Computed values

[r²SCAN+rVV10 shifted to the HSE06 gap] triclinic C₁₃H₈Br₂ClN₃O₂ [P-1]: n_∞ = 1.92, electronic dielectric constant = 3.68, optical constant n at 589 nm = 2.02, double refraction at long wavelengths = 0.620, Δn at 589 nm = 0.768, reciprocal dispersive power = 9.9
[r²SCAN shifted to the HSE06 gap + SOC] cubic Bi2 Mg6 N1 P1 [Fm-3m]: n_∞ = 3.95, electronic dielectric constant = 15.6, optical constant n at 589 nm = 4.64, photon energy at which the direct absorption coefficient reaches 1 μm⁻¹ = 0.66 eV, computed E_onset − E_g = 0.06 eV, photon energy at which the direct absorption coefficient reaches 10 μm⁻¹ = 1.72 eV
[r²SCAN shifted to the HSE06 gap] monoclinic thallium molybdenum oxide (Tl₂MoO₄) [C2]: n_∞ = 2.14, electronic dielectric constant = 4.57, optical constant n at 589 nm = 2.22, double refraction at long wavelengths = 0.052, Δn at 589 nm = 0.069, reciprocal dispersive power = 20
[r²SCAN+U shifted to the HSE06 gap] orthorhombic nickel manganese oxide (NiMn₂O₄) [Fdd2]: n_∞ = 2.17, electronic dielectric constant = 4.72, optical constant n at 589 nm = 2.27, double refraction at long wavelengths = 0.272, Δn at 589 nm = 0.286, reciprocal dispersive power = 14
[r²SCAN shifted to the HSE06 gap] monoclinic Ca1 Ge1 P2 [C2/c]: n_∞ = 3.09, electronic dielectric constant = 9.56, optical constant n at 589 nm = 3.72, double refraction at long wavelengths = 0.117, Δn at 589 nm = 0.409, photon energy at which the direct absorption coefficient reaches 1 μm⁻¹ = 1.87 eV
[r²SCAN shifted to the HSE06 gap] cubic sodium cerium osmium hydride (NaCeOsH₆) [F-43m]: n_∞ = 2.10, electronic dielectric constant = 4.41, optical constant n at 589 nm = 2.16, reciprocal dispersive power = 25, photon energy at which the direct absorption coefficient reaches 1 μm⁻¹ = 3.40 eV, computed E_onset − E_g = 0.13 eV
[r²SCAN+rVV10 shifted to the HSE06 gap] triclinic Au2 Ba1 S3 Se1 Si1 [P1]: n_∞ = 2.52, electronic dielectric constant = 6.37, optical constant n at 589 nm = 2.72, double refraction at long wavelengths = 0.138, Δn at 589 nm = 0.113, photon energy at which the direct absorption coefficient reaches 1 μm⁻¹ = 2.72 eV
[r²SCAN shifted to the HSE06 gap + SOC] PbYCuSe2S [Cmcm]: n_∞ = 3.09, electronic dielectric constant = 9.56, optical constant n at 589 nm = 3.74, double refraction at long wavelengths = 0.096, Δn at 589 nm = 0.226, photon energy at which the direct absorption coefficient reaches 1 μm⁻¹ = 2.23 eV
[r²SCAN+rVV10 shifted to the HSE06 gap] orthorhombic cesium yttrium manganese telluride (CsYMnTe₃) [Cmcm]: n_∞ = 2.49, electronic dielectric constant = 6.21, optical constant n at 589 nm = 2.81, double refraction at long wavelengths = 0.212, Δn at 589 nm = 0.411, photon energy at which the direct absorption coefficient reaches 1 μm⁻¹ = 2.44 eV
[r²SCAN shifted to the HSE06 gap] monoclinic sodium lithium ruthenium fluoride (Na₂LiRuF₆) [P2₁/c]: n_∞ = 1.52, electronic dielectric constant = 2.32, optical constant n at 589 nm = 1.54, double refraction at long wavelengths = 0.015, Δn at 589 nm = 0.018, reciprocal dispersive power = 38
[r²SCAN+rVV10 shifted to the HSE06 gap] rhombohedral sodium dysprosium erbium selenide (Na₄DyEr₃Se₈) [R-3m]: n_∞ = 2.37, electronic dielectric constant = 5.60, optical constant n at 589 nm = 2.52, double refraction at long wavelengths = 0.131, Δn at 589 nm = 0.179, photon energy at which the direct absorption coefficient reaches 1 μm⁻¹ = 3.62 eV
[r²SCAN+rVV10 shifted to the HSE06 gap] monoclinic rubidium potassium gadolinium iodide (Rb₂KGdI₆) [C2]: n_∞ = 1.73, electronic dielectric constant = 3.01, optical constant n at 589 nm = 1.77, double refraction at long wavelengths = 0.006, Δn at 589 nm = 0.006, reciprocal dispersive power = 29
[r²SCAN shifted to the HSE06 gap] monoclinic actinium copper tin oxide (Ac₂CuSnO₆) [C2/m]: n_∞ = 2.02, electronic dielectric constant = 4.07, optical constant n at 589 nm = 2.06, double refraction at long wavelengths = 0.078, Δn at 589 nm = 0.090, reciprocal dispersive power = 33
[r²SCAN+rVV10 shifted to the HSE06 gap] trigonal yttrium silver selenide (YAgSe₂) [P3m1]: n_∞ = 2.62, electronic dielectric constant = 6.85, optical constant n at 589 nm = 2.87, double refraction at long wavelengths = 0.007, Δn at 589 nm = 0.006, photon energy at which the direct absorption coefficient reaches 1 μm⁻¹ = 2.72 eV
[r²SCAN+rVV10 shifted to the HSE06 gap] monoclinic C₇H₇NO [P2₁/c]: n_∞ = 1.75, electronic dielectric constant = 3.07, optical constant n at 589 nm = 1.79, double refraction at long wavelengths = 0.244, Δn at 589 nm = 0.270, reciprocal dispersive power = 26
[r²SCAN+rVV10 shifted to the HSE06 gap] tetragonal Cu1 In5 S4 Se4 [P-42m]: n_∞ = 2.61, electronic dielectric constant = 6.82, optical constant n at 589 nm = 2.78, double refraction at long wavelengths = 0.081, Δn at 589 nm = 0.101, photon energy at which the direct absorption coefficient reaches 1 μm⁻¹ = 1.40 eV
[r²SCAN+U shifted to the HSE06 gap] trigonal At1 Mg1 Na1 Ni1 O6 [P312]: n_∞ = 1.89, electronic dielectric constant = 3.58, optical constant n at 589 nm = 1.98, double refraction at long wavelengths = 0.210, Δn at 589 nm = 0.266, photon energy at which the direct absorption coefficient reaches 1 μm⁻¹ = 2.76 eV
[r²SCAN shifted to the HSE06 gap] orthorhombic francium copper oxide (FrCuO₂) [Cmcm]: n_∞ = 1.89, electronic dielectric constant = 3.57, optical constant n at 589 nm = 1.97, double refraction at long wavelengths = 0.461, Δn at 589 nm = 0.566, reciprocal dispersive power = 14
[r²SCAN+rVV10 shifted to the HSE06 gap] monoclinic At1 Sb1 Te1 [C2/m]: n_∞ = 3.77, electronic dielectric constant = 14.2, optical constant n at 589 nm = 4.63, double refraction at long wavelengths = 0.797, Δn at 589 nm = 1.284, photon energy at which the direct absorption coefficient reaches 1 μm⁻¹ = 1.33 eV
[r²SCAN shifted to the HSE06 gap] Gd3Lu13O24 [C2]: n_∞ = 1.94, electronic dielectric constant = 3.75, optical constant n at 589 nm = 1.96, double refraction at long wavelengths = 0.002, Δn at 589 nm = 0.002, reciprocal dispersive power = 47
[r²SCAN shifted to the HSE06 gap + SOC] rhombohedral lead magnesium indium bromide (PbMgIn₂Br₆) [R3]: n_∞ = 2.16, electronic dielectric constant = 4.66, optical constant n at 589 nm = 2.29, double refraction at long wavelengths = 0.071, Δn at 589 nm = 0.086, reciprocal dispersive power = 11
[r²SCAN+rVV10 shifted to the HSE06 gap] Rb4PoSe [P4/mmm]: n_∞ = 1.90, electronic dielectric constant = 3.62, optical constant n at 589 nm = 2.05, double refraction at long wavelengths = 0.010, Δn at 589 nm = 0.010, photon energy at which the direct absorption coefficient reaches 1 μm⁻¹ = 2.62 eV
[r²SCAN+rVV10 shifted to the HSE06 gap] tetragonal sodium platinum bromide (Na₂PtBr₄) [I4/mmm]: n_∞ = 1.91, electronic dielectric constant = 3.67, optical constant n at 589 nm = 1.97, double refraction at long wavelengths = 0.274, Δn at 589 nm = 0.312, reciprocal dispersive power = 21
[r²SCAN shifted to the HSE06 gap] trigonal Ce1 Cs2 O8 P2 [P-3m1]: n_∞ = 1.68, electronic dielectric constant = 2.83, optical constant n at 589 nm = 1.75, double refraction at long wavelengths = 0.017, Δn at 589 nm = 0.026, reciprocal dispersive power = 11
[r²SCAN+rVV10 shifted to the HSE06 gap] Cs6AuH3Br2 [C2/m]: n_∞ = 1.77, electronic dielectric constant = 3.12, optical constant n at 589 nm = 1.84, double refraction at long wavelengths = 0.015, Δn at 589 nm = 0.022, reciprocal dispersive power = 14
[r²SCAN+rVV10 shifted to the HSE06 gap] AgZn2GaTe4 [I-42m]: n_∞ = 2.87, electronic dielectric constant = 8.26, optical constant n at 589 nm = 3.33, double refraction at long wavelengths = 0.006, Δn at 589 nm = 0.021, photon energy at which the direct absorption coefficient reaches 1 μm⁻¹ = 1.80 eV
[r²SCAN+U shifted to the HSE06 gap] PbCu2MnCl6 [R-3]: n_∞ = 1.94, electronic dielectric constant = 3.78, optical constant n at 589 nm = 2.00, double refraction at long wavelengths = 0.094, Δn at 589 nm = 0.109, reciprocal dispersive power = 21
[r²SCAN shifted to the HSE06 gap] Pr3WO6Cl3 [P63/m]: n_∞ = 2.09, electronic dielectric constant = 4.36, optical constant n at 589 nm = 2.13, double refraction at long wavelengths = 0.083, Δn at 589 nm = 0.094, reciprocal dispersive power = 35
[r²SCAN shifted to the HSE06 gap] Li2MgSnS4 [I-4]: n_∞ = 2.08, electronic dielectric constant = 4.34, optical constant n at 589 nm = 2.17, double refraction at long wavelengths = 0.012, Δn at 589 nm = 0.017, reciprocal dispersive power = 17
[r²SCAN shifted to the HSE06 gap] Li2BaTiS4 [I-42m]: n_∞ = 2.23, electronic dielectric constant = 4.97, optical constant n at 589 nm = 2.36, double refraction at long wavelengths = 0.018, Δn at 589 nm = 0.027, reciprocal dispersive power = 12
[r²SCAN shifted to the HSE06 gap] monoclinic calcium gadolinium tantalum oxide (Ca₂GdTaO₆) [Pc]: n_∞ = 1.96, electronic dielectric constant = 3.84, optical constant n at 589 nm = 1.99, double refraction at long wavelengths = 0.040, Δn at 589 nm = 0.043, reciprocal dispersive power = 43
[r²SCAN+U shifted to the HSE06 gap] monoclinic lanthanum iron tungsten oxide (LaFeWO₆) [Pc]: n_∞ = 2.27, electronic dielectric constant = 5.16, optical constant n at 589 nm = 2.38, double refraction at long wavelengths = 0.015, Δn at 589 nm = 0.018, reciprocal dispersive power = 14